First-principles data

amorphous InGaZnO4 of low density (5.53 g/cm³), Zn atom (neighbours O at 1.87, 2.02, 2.08 and 2.20 Å; H at 1.69 Å; nearest metal In at 2.90 Å; 1.69 Å from the defect) at interstitial H (charge 0; as H on metal; nearest metals Zn at 1.7 Å, In at 2.4 Å, Zn at 2.7 Å, Zn at 3.0 Å and Zn at 3.8 Å) by HSE06 on r²SCAN geometries (remark: a learned potential made the glass; the structure isn't a minimum in HSE06; the isotropic part lacks core polarization; this form is never the stable one in HSE06) => isotropic ⁶⁷Zn hyperfine coupling -61.0 MHz, principal ⁶⁷Zn hyperfine value (smallest in size) -35.9 MHz, principal ⁶⁷Zn hyperfine value (middle in size) -65.5 MHz, principal ⁶⁷Zn hyperfine value (largest in size) -81.5 MHz